First-principles data

Compound	Symmetry	System	Functional	Remark	Result
MgYPt₄Al₂	-	(112̄0) slab, about 9 Å thick (on the ordered crystal's own axes), with Li for the outermost Mg	PBEsol	-	average nearest-neighbor distance ⟨dNN⟩ 2.568 Å; out-of-plane distance between the outermost atoms 7.362 Å; minimum distance d_min from a substitution site to any atom in the rest of the slab 2.516 Å
tetragonal Ta₄Ru(110)	No. 87	5.1 Å film	r²SCAN	-	average nearest-neighbor distance ⟨dNN⟩ 2.687 Å; slab thickness between the outermost nuclei 3.650 Å; smallest interatomic separation 2.647 Å
monoclinic gallium vanadate(001)	No. 12	6.2 Å film	HSE06	-	average nearest-neighbor distance ⟨dNN⟩ 1.765 Å; slab thickness between the outermost nuclei 4.556 Å; smallest interatomic separation 1.627 Å
monoclinic Sr₃In₂As₄(010)	No. 12	8.7 Å film	HSE06	-	average nearest-neighbor distance ⟨dNN⟩ 2.723 Å; slab thickness between the outermost nuclei 6.757 Å; smallest interatomic separation 2.484 Å
HgZnSe2	Cm	(010) surface, 10.3 Å film	HSE06	-	average nearest-neighbor distance ⟨dNN⟩ 2.485 Å; slab thickness between the outermost nuclei 8.882 Å; smallest interatomic separation 2.398 Å
tetragonal AuAg₂SiSe₄(100)	No. 121	8.7 Å film	r²SCAN	-	average nearest-neighbor distance ⟨dNN⟩ 2.367 Å; slab thickness between the outermost nuclei 8.699 Å; smallest interatomic separation 2.218 Å
tetragonal BaRu₂BP(100)	No. 107	6.0 Å film	PBEsol	-	average nearest-neighbor distance ⟨dNN⟩ 2.358 Å; slab thickness between the outermost nuclei 4.396 Å; smallest interatomic separation 2.024 Å
tetragonal Li₄UO₅(110)	No. 87	18.9 Å film	HSE06	-	average nearest-neighbor distance ⟨dNN⟩ 1.988 Å; slab thickness between the outermost nuclei 17.53 Å; smallest interatomic separation 1.853 Å
monoclinic TiMoSe₄	No. 8	two-dimensional structure, 3 layers	r2SCAN+D3(BJ)	-	average nearest-neighbor distance ⟨dNN⟩ 2.528 Å; out-of-plane distance between the outermost atoms 15.99 Å; mean interlayer distance 6.335 Å
ordered Ta₀.₈Nb₀.₂C	-	(001) slab, about 9 Å thick, with Hf for the outermost Ta	PBEsol	-	average nearest-neighbor distance ⟨dNN⟩ 2.180 Å; out-of-plane distance between the outermost atoms 6.843 Å; minimum distance d_min from a substitution site to any atom in the rest of the slab 2.181 Å
monoclinic HfZrSeTe₃	No. 8	two-dimensional structure, 2 layers	r2SCAN+D3(BJ)	-	average nearest-neighbor distance ⟨dNN⟩ 2.776 Å; out-of-plane distance between the outermost atoms 10.28 Å; mean interlayer distance 6.688 Å
Ti2Cr2C3	C2/m	(001) surface, 14.4 Å film	r²SCAN	doubtful	average nearest-neighbor distance ⟨dNN⟩ 1.991 Å; slab thickness between the outermost nuclei 13.05 Å
tetragonal SrZnIn₂Sn(100)	No. 107	4.7 Å film	r²SCAN	-	average nearest-neighbor distance ⟨dNN⟩ 2.946 Å; slab thickness between the outermost nuclei 2.814 Å; smallest interatomic separation 2.789 Å
tetragonal Cr₈Rh(101)	No. 139	8.1 Å film	r²SCAN	-	average nearest-neighbor distance ⟨dNN⟩ 2.298 Å; slab thickness between the outermost nuclei 6.854 Å; smallest interatomic separation 2.065 Å
hexagonal ordered AlP₀.₅As₀.₅(112̄0)	No. 187	9.1 Å film	PBEsol	-	average nearest-neighbor distance ⟨dNN⟩ 2.336 Å; slab thickness between the outermost nuclei 9.207 Å; smallest interatomic separation 2.270 Å
tetragonal YFeB(100)	No. 129	12.3 Å film	PBEsol	-	average nearest-neighbor distance ⟨dNN⟩ 2.232 Å; slab thickness between the outermost nuclei 10.53 Å; smallest interatomic separation 1.910 Å
orthorhombic LaCo₂Ga₅(010)	No. 71	6.8 Å film	r²SCAN	-	average nearest-neighbor distance ⟨dNN⟩ 2.407 Å; slab thickness between the outermost nuclei 5.840 Å; smallest interatomic separation 2.243 Å
AlY	Pm-3m	(110) surface, 7.6 Å film	PBEsol	-	average nearest-neighbor distance ⟨dNN⟩ 3.087 Å; slab thickness between the outermost nuclei 5.199 Å; smallest interatomic separation 3.087 Å
Hf₃SiN	-	(110) slab, about 10 Å thick (on the ordered crystal's own axes), with Zr for the outermost Hf	PBEsol	-	average nearest-neighbor distance ⟨dNN⟩ 2.270 Å; out-of-plane distance between the outermost atoms 8.492 Å; minimum distance d_min from a substitution site to any atom in the rest of the slab 2.116 Å
cubic BNbO₄(110)	No. 216	13.4 Å film	HSE06	-	average nearest-neighbor distance ⟨dNN⟩ 1.514 Å; slab thickness between the outermost nuclei 11.04 Å; smallest interatomic separation 1.336 Å
orthorhombic Sc₃Pt₂Al(100)	No. 71	3.5 Å film	r²SCAN	-	average nearest-neighbor distance ⟨dNN⟩ 2.605 Å; slab thickness between the outermost nuclei 3.726 Å; smallest interatomic separation 2.513 Å
NbPtPd4	Cmmm	(100) surface, 7.8 Å film	r²SCAN	-	average nearest-neighbor distance ⟨dNN⟩ 2.647 Å; slab thickness between the outermost nuclei 5.927 Å; smallest interatomic separation 2.580 Å
orthorhombic NbMo₂Pt(110)	No. 40	6.1 Å film	r²SCAN	-	average nearest-neighbor distance ⟨dNN⟩ 2.542 Å; slab thickness between the outermost nuclei 4.654 Å; smallest interatomic separation 2.446 Å
AgCu7	P4/mmm	(110) surface, 7.4 Å film	r²SCAN	-	average nearest-neighbor distance ⟨dNN⟩ 2.475 Å; slab thickness between the outermost nuclei 6.157 Å; smallest interatomic separation 2.434 Å
TaOsSb	-	(110) slab, about 13 Å thick (on the ordered crystal's own axes), with Bi for the outermost Sb	PBEsol	-	average nearest-neighbor distance ⟨dNN⟩ 2.622 Å; out-of-plane distance between the outermost atoms 11.75 Å; minimum distance d_min from a substitution site to any atom in the rest of the slab 2.885 Å
orthorhombic In₃Al₂PAs₄(100)	No. 44	6.2 Å film	HSE06	-	average nearest-neighbor distance ⟨dNN⟩ 2.503 Å; slab thickness between the outermost nuclei 4.816 Å; smallest interatomic separation 2.354 Å
orthorhombic Ca₃Mg₂In₃(010)	No. 71	7.4 Å film	r²SCAN	-	average nearest-neighbor distance ⟨dNN⟩ 3.133 Å; slab thickness between the outermost nuclei 5.496 Å; smallest interatomic separation 2.947 Å
LiCrSe₂	-	(112̄0) slab, about 7 Å thick ({110} on the underlying cubic axes), with K for the outermost Li	PBEsol	-	average nearest-neighbor distance ⟨dNN⟩ 2.508 Å; out-of-plane distance between the outermost atoms 7.030 Å; minimum distance d_min from a substitution site to any atom in the rest of the slab 3.163 Å
Mg₂Zr₂Zn	-	(001) slab, about 10 Å thick (on the ordered crystal's own axes), with Hg for the outermost Mg	PBEsol	-	average nearest-neighbor distance ⟨dNN⟩ 2.917 Å; out-of-plane distance between the outermost atoms 7.678 Å; minimum distance d_min from a substitution site to any atom in the rest of the slab 2.992 Å
rhombohedral NiAgCu₂(112̄0)	No. 160	5.2 Å film	PBEsol	-	average nearest-neighbor distance ⟨dNN⟩ 2.434 Å; slab thickness between the outermost nuclei 4.492 Å; smallest interatomic separation 2.310 Å
monoclinic TiSn₄S₈Se₂	No. 12	two-dimensional structure, 1 layer	r2SCAN+D3(BJ)	-	average nearest-neighbor distance ⟨dNN⟩ 2.549 Å; out-of-plane distance between the outermost atoms 3.367 Å; unit-cell parameter a 3.639 Å; lattice parameter b 31.74 Å
monoclinic Be₂HgZnSe₄(010)	No. 8	9.7 Å film	HSE06	-	average nearest-neighbor distance ⟨dNN⟩ 2.279 Å; slab thickness between the outermost nuclei 8.681 Å; smallest interatomic separation 2.164 Å